At the r²SCAN with semicore states level, a Ga atom (bonded to 4 O at 1.84 to 1.96 Å) in a-InGaZnO (In:Ga:Zn = 4:2:3) (quenched structure 5, no defects) (remark: such values missed their lab check; a learned potential made the glass) shows a ⁷¹Ga QCC (C_Q) of 15.2 MHz.
According to LAK on r²SCAN geometries, an In atom (bonded to 6 O; 3.97 Å from the defect) at an O vacancy holding one H (charge +1; as H on metal; the missing O was bonded to 3 In; nearest metals In at 1.9 Å, In at 2.0 Å, In at 2.9 Å, In at 3.6 Å and In at 3.7 Å) in amorphous In2O3 (remark: such values missed their lab check, which had only other elements; a learned potential made the glass) has a ¹¹⁵In C_Q of -75 MHz.
According to RPBE//r²SCAN+rVV10, the reaction Al* + 3 F* + 2 HI(g) → Al vacancy + AlFI2(g) + 2 HF(g) at a top Al atom (originally bonded to 5 F) on α-AlF3(01-12), five-coordinated site (1.92 nm² surface cell) (remark: r2SCAN+rVV10 missed its lab check on which materials etch) has a net reaction energy per atom removed of 3.79 eV.
At the LAK on r²SCAN geometries level, an O atom (bonded to 2 In and 1 Ga; 3.95 Å from the defect) at interstitial H (charge -1; as a hydroxyl; nearest metals Zn at 2.3 Å, In at 2.6 Å, Ga at 2.7 Å, In at 2.8 Å and Ga at 2.8 Å) in a-InGaZnO (In:Ga:Zn = 1:1:4) (remark: such values missed their lab check; a learned potential made the glass; it may ionize in a larger cell; metals trap two of the electrons, and in HSE06 such forms are almost never as stable as charge +1) shows a ¹⁷O quadrupolar coupling constant C_Q of 3.44 MHz.